r2SCAN predicts that Sr2WO5 (C2/c) has an average QTAIM charge of Sr of 1.63 e, an average QTAIM charge of W of 3.17 e and an average QTAIM charge of O of -1.29 e.

GW (G₀W₀@r2SCAN) predicts that ZnS (P3m1) has a calculated energy gap of 3.70 eV. As measured, ZnS (sphalerite, F-43m) has a band gap of 3.6 eV (at Γ).

HSE06 predicts that FeBr3 (iron tribromide) (P1, triclinic) has a calculated energy gap of 2.65 eV.

r2SCAN predicts that Pd3Pt2Au (P4/mmm, tetragonal) has an average interband contribution to Im(ε) in the 800–2500 nm range of 56.

r2SCAN gives BaPdO2 (P4/mmm) a reflectance at 450 nm of 20 %, a reflectance at 550 nm of 15 %, a reflectance at 633 nm of 12 % and a reflectance at 650 nm of 14 %.

r2SCAN gives Ba3InAlGe2 (Imm2, orthorhombic) a per-atom electron population of the occupied Ba(5p) states of 6.0, a barycentre of the filled part of the Ba 5p band referenced to the Fermi energy of -14.02 eV, a per-atom electron population of the occupied In(5s) states of 1.2, a barycentre of the filled part of the In 5s band referenced to the Fermi energy of -5.75 eV, a per-atom electron population of the occupied In(5p) states of 2.5 and a barycentre of the filled part of the In 5p band referenced to the Fermi energy of -2.38 eV.

r2SCAN+rVV10 gives C18H14Cl2N2Zn (P-1) a formation energy of -0.12 eV atom⁻¹.

r2SCAN+rVV10 predicts that Rb2NaHgCl5 (Cmc21, orthorhombic) has an energy above hull (E_hull) of 50 meV atom⁻¹, a cohesive energy of 2.88 eV atom⁻¹, a volumetric mass density of 3.70 g/cc and a formation energy per atom including spin-orbit coupling of -1.754 eV atom⁻¹.

r2SCAN+rVV10 gives Y2SbTe (R3m) a formation energy of -1.46 eV atom⁻¹.

r2SCAN predicts that Hf4Co2In4Sn (P2/m, monoclinic) has a mean Hf Bader volume of 15.7 Å³, a mean Co Bader volume of 16.6 Å³, a mean In Bader volume of 24.1 Å³ and a mean Sn Bader volume of 26.0 Å³.

r2SCAN predicts that MoFePt4 (C2/m, monoclinic) has a volume dependence of the magnetic moment, ∂ln m/∂ln V of 0.76 and a modulus of hydrostatic compression of 258 GPa.

r2SCAN predicts that LaCoRuSi2 (I-4m2, tetragonal) has a V_zz(Si) of 3.03 ×10²¹ V/m² and an EFG asymmetry parameter η at the Si site of 0.67.

r2SCAN gives Gd3Ni5Al19 (Cmcm, orthorhombic) a per-atom electron population of the occupied Gd(5d) states of 2.6, a barycentre of the filled part of the Gd 5d band referenced to the Fermi energy of -2.53 eV, a per-atom electron population of the occupied Gd(4f) states of 7.0, a barycentre of the filled part of the Gd 4f band referenced to the Fermi energy of -5.09 eV, a per-atom electron population of the occupied Ni(3d) states of 8.9 and a barycentre of the filled part of the Ni 3d band referenced to the Fermi energy of -2.78 eV.

r2SCAN+rVV10 gives EuMn2Sb2 (P-3m1) a CIE 1976 lightness of 68, an a* coordinate in CIELAB color space of -1, a CIE 1976 b* coordinate of -3 and a chroma (C*_ab) of 3.

r2SCAN+rVV10 gives Mn2TiSe3 (Pm, monoclinic) a magnetization M of 0.00 μB/atom.

r2SCAN+rVV10 predicts that Cs3Tb3PuS8 (R-3m, rhombohedral) has an absolute local spin moment on Pu with SOC included and 4f moments omitted of 3.85 Bohr magnetons and a total spin moment without the 4f contribution (with SOC) of 3.85 μB per formula unit.

r2SCAN+rVV10 predicts that CaLa2In3Te6 (C2/m, monoclinic) has a per-atom electron population of the occupied La(5d) states of 1.9, a per-atom electron population of the occupied La(4f) states of 0.2, a barycentre of the filled part of the La 4f band referenced to the Fermi energy of -1.61 eV, a per-atom electron population of the occupied In(5s) states of 1.8, a barycentre of the filled part of the In 5s band referenced to the Fermi energy of -3.34 eV and a per-atom electron population of the occupied In(5p) states of 1.2.

r2SCAN+rVV10 gives Bi2CdS4 (C2/m, monoclinic) a formation energy of -0.55 eV atom⁻¹.

r2SCAN predicts that Nb8Fe2PdSb4 (I-42m, tetragonal) has an electronic density of states N(E_F) with SO coupling of 0.39 per eV per atom.

r2SCAN predicts that Li2IBr·2H2O (Pmm2, orthorhombic) has a r2SCAN band gap without spin-orbit coupling of 4.52 eV.

r2SCAN gives CaLaMg14 (P-6m2, hexagonal) a CIE 1976 lightness of 93, an a* coordinate in CIELAB color space of 0.00, a CIE 1976 b* coordinate of 1 and a chroma (C*_ab) of 1.

r2SCAN predicts that BaSn2O3 (Pnna) has an energy above hull (E_hull) of 101 meV atom⁻¹, a cohesive energy of 4.80 eV atom⁻¹, a volumetric mass density of 5.59 g/cc and a formation energy per atom including spin-orbit coupling of -1.946 eV atom⁻¹.

r2SCAN gives Lu5Sn3O (P63/mcm, hexagonal) a per-atom electron population of the occupied Lu(5d) states of 2.0, a barycentre of the filled part of the Lu 5d band referenced to the Fermi energy of -2.77 eV, a per-atom electron population of the occupied Lu(4f) states of 14, a barycentre of the filled part of the Lu 4f band referenced to the Fermi energy of -5.41 eV, a per-atom electron population of the occupied Sn(5s) states of 1.2 and a barycentre of the filled part of the Sn 5s band referenced to the Fermi energy of -7.93 eV.

r2SCAN predicts that Rh17S15 (Pm-3m) has a mean Rh Bader volume of 15.3 Å³ and a mean S Bader volume of 15.4 Å³.

r2SCAN predicts that NiIrZn (I4mm, tetragonal) has a density of electronic states at ε_F of 0.69 per eV per atom.

r2SCAN+rVV10 predicts that CsAgPaSe4 (P21/m) has a formation energy of -1.15 eV atom⁻¹.

r2SCAN gives BaMnCm2S5 (I4/mcm, tetragonal) an in-plane (ab) electron effective mass of 0.64 mₑ and a c-axis electron effective mass of 1.8 mₑ.

r2SCAN gives TiPd3Au4 (Immm) a plasma frequency ω_p of 4.12 eV, an rms Fermi velocity ⟨v_F²⟩^(1/2) of 5.33 ×10⁵ m/s, a resistivity–mean free path product (ρλ) of 16.7 ×10⁻¹⁶ Ω m², a lowest free-carrier plasma energy of 3.00 eV, a largest principal plasma frequency of 4.63 eV and a ρλ product along the best axis of 13.4 ×10⁻¹⁶ Ω m².

r2SCAN predicts that Hf6Zn5Ga (Immm, orthorhombic) has a reflectance at 450 nm of 55 %, a reflectance at 550 nm of 57 %, a reflectance at 633 nm of 58 % and a reflectance at 650 nm of 58 %.

r2SCAN predicts that Hf2FeSi2 (P4/mbm, tetragonal) has a volume of 15.8 Å³/atom.

r2SCAN predicts that Sr2Pd6CuSi (C2/m, monoclinic) has a PDOS(E_F) of strontium 4d orbitals per eV per atom of Sr of 0.20, a PDOS(E_F) of palladium 4d orbitals per eV per atom of Pd of 0.18, a PDOS(E_F) of copper 3d orbitals per eV per atom of Cu of 0.097 and a PDOS(E_F) of silicon 3p orbitals per eV per atom of Si of 0.52.

r2SCAN+rVV10 gives C4H4FN3O (P21/c, monoclinic) a hole mass 3° off the a-axis of 1.4 mₑ, a m* of holes at 3° from the normal to (001) of 7.4 mₑ and a m_h* (∥ b) of 7.9 mₑ.